| formula | functional | remark | log10 of the forward rate constant in s⁻¹ (200 °C) | log10 of the forward rate constant in s⁻¹ (300 °C) | log10 of the forward rate constant in s⁻¹ (400 °C) |
|---|---|---|---|---|---|
| elementary step SiH3SiH2* + * → SiH3* + SiH2* on Ru(10-15) | harmonic transition-state theory on r²SCAN+rVV10//rev-vdW-DF2 | the same calculation in rev-vdW-DF2 missed its lab check on barriers; an adsorbate has partly split; a lower path, on which other bonds change too, may exist | 9.0 | 9.7 | 10.1 |